First-principles data

magnesium mercury zinc telluride (MgHgZn2Te4) (space group No. 82); rev-vdW-DF2; theoretical energy band gap 0.68 eV
Ni-Nb-Al compound NiNbAl2 (space group No. 123); r2SCAN meta-GGA; formation enthalpy -0.44 eV atom⁻¹
In2Al3As5 (space group Imm2); BLYP+D3(BJ) (remark: doubtful: it includes the strain energy of another functional's geometry); formation enthalpy -0.47 eV atom⁻¹
NaCuS (space group P63/mmc); r2SCAN meta-GGA; cell parameter a 3.897 Å; unit-cell parameter c 8.062 Å; mass density 3.714 g/cm³; mean distance to the closest neighbouring atom 2.507 Å
tetragonal hafnium oxide, +2.4% (100) biaxial strain; DFT (PBEsol); theoretical energy band gap 4.50 eV; vs lab value: unstrained HfO2 (amorphous): band gap 5.7 eV (electron energy loss spectroscopy)
LaPtSi (space group I41md); r2SCAN+rVV10; mean density of states in a window of roughly ±0.2 eV centred on E_F 0.604 states/eV per atom
gallium sulfide (Ga2S5) (space group No. 12); rMGGAC; effective mass of electrons 0.41 m₀
Cd2Zn3Se3Te2 (space group R3m); DFT (PBEsol); elastic constant C44 17.23 GPa; Poisson's ratio (Hill) 0.332; longitudinal acoustic velocity (polycrystalline average) 3.720 km/s; S-wave velocity of the polycrystalline material 1.867 km/s; θ_D from the mean sound velocity 208.3 K